With r²SCAN, we obtain for intermetallic W3Ta (space group P4/mmm, No. 123) (on the lattice of W3Mo) an average nearest-neighbor distance of 2.744 Å and a mean distance between the tantalum site and the 8 closest atoms of 2.744 Å.

With HSE06, we obtain for Zn7Se4S2Te (space group Cm, No. 8) (+1.8% shear strain between [001] and [010]) an average nearest-neighbor distance of 2.414 Å, a min. Zn–1NN distance of 2.346 Å and a longest Zn–X distance (X = first-shell neighbor) of 2.636 Å.

Calculations on SrHfV2O8 (space group C2/m) (+1.5% uniaxial strain along [001], other dimensions held) with r²SCAN yield an average nearest-neighbor distance of 1.802 Å, a min. O–1NN distance of 1.647 Å and a longest O–X distance (X = first-shell neighbor) of 1.753 Å.

With r²SCAN, we obtain for MoAs2 (space group C2/m) (+6.75% shear strain between [001] and [010]) an average nearest-neighbor distance of 2.528 Å, a min. Mo–1NN distance of 2.543 Å and a longest Mo–X distance (X = first-shell neighbor) of 3.328 Å.

With r²SCAN, we obtain for Ca2OTe (space group I-42d, No. 122) (on the lattice of Cd2OTe) an average nearest-neighbor distance of 2.360 Å and a mean distance between the calcium site and the 2 closest atoms of 2.166 Å.

With r²SCAN+rVV10, we obtain for clausthalite (lead monoselenide) (+1% biaxial strain in the (110) plane, other dimensions held) an average nearest-neighbor distance of 3.085 Å, a min. Pb–1NN distance of 3.085 Å and a longest Pb–X distance (X = first-shell neighbor) of 3.101 Å.

With r²SCAN, we obtain for polar orthorhombic hafnium(IV) oxide (space group Pca21, No. 29) (+1.2% shear strain between [100] and [010]) an average nearest-neighbor distance of 2.060 Å, a min. Hf–1NN distance of 2.028 Å and a longest Hf–X distance (X = first-shell neighbor) of 2.251 Å.

Calculations on ordered InTe0.5Se0.5 (space group Cm, No. 8) (+3% uniaxial strain along [010], other dimensions held) with HSE06+D3 yield an average nearest-neighbor distance of 2.732 Å, a min. In–1NN distance of 2.675 Å and a longest In–X distance (X = first-shell neighbor) of 2.862 Å.

Calculations on ordered Rb2Se0.5Te0.5 (space group P4/mmm, No. 123) (on the lattice of K4SeTe) with r²SCAN yield an average nearest-neighbor distance of 3.395 Å and a mean distance between the rubidium site and the 10 closest atoms of 3.756 Å.

Calculations on Mg2AsH (space group R-3m, No. 166) (on the lattice of Mg2PH) with r²SCAN yield an average nearest-neighbor distance of 1.969 Å and a mean distance between the arsenic site and the 6 closest atoms of 2.587 Å.

With r²SCAN, we obtain for lutetium monosilicide (LuSi) (space group Cmcm, No. 63) (on the lattice of HfSi) an average nearest-neighbor distance of 2.550 Å and a mean distance between the lutetium site and the 7 closest atoms of 2.750 Å.

With r²SCAN, we obtain for TlInSeCl6 (space group I-4, No. 82) (-2.4% uniaxial strain along [001], other dimensions held) an average nearest-neighbor distance of 2.643 Å, a min. Tl–1NN distance of 3.462 Å and a longest Tl–X distance (X = first-shell neighbor) of 3.505 Å.

Calculations on Ru2AlSi2 (space group P-3m1) (on the lattice of Co2AlSi2) with r²SCAN yield an average nearest-neighbor distance of 2.245 Å and a mean distance between the ruthenium site and the 11 closest atoms of 2.460 Å.

With r²SCAN, we obtain for Al6As5Sb (space group Pmm2) (on the lattice of Ga6As5Sb) an average nearest-neighbor distance of 2.468 Å and a mean distance between the aluminum site and the 4 closest atoms of 2.489 Å.

Calculations on the zirconium titanium vanadium nitride Zr2TiVN4 (space group I4/mmm, No. 139) (on the lattice of Zr2TiNbN4) with GGA-PBEsol yield an average nearest-neighbor distance of 2.213 Å and a mean distance between the vanadium site and the 6 closest atoms of 2.220 Å.

With r²SCAN, we obtain for chalcopyrite zinc tin nitride (space group I-42d, No. 122) (+2% uniaxial strain along [001], other dimensions held) an average nearest-neighbor distance of 2.074 Å, a min. Zn–1NN distance of 2.071 Å and a longest Zn–X distance (X = first-shell neighbor) of 2.071 Å.